1. Ta3Nb3Ru2 [I4mm]: PBEsol ΔEf -0.21 eV atom⁻¹
2. MgCd2CuO4 [R3m]: LDA+U net magnetic moment μ 0.13 μB/atom
3. CuSn [P6/mmm]: HSE06 (remark: without LO-TO splitting) highest phonon wavenumber at q = 0 (without LO–TO splitting) 191 1/cm
4. TaVCu6Zn4 [I4/mmm], at 10 GPa: PBEsol lowest Γ-point phonon frequency excluding acoustic modes (imaginary reported as negative) 95.85 1/cm